{"compound": "PdSnS", "space_group": "#29", "method": "r2SCAN", "mean phonon frequency (Pd) [cm-1]": 155, "mean phonon frequency (Sn) [cm-1]": 135, "mean phonon frequency (S) [cm-1]": 261}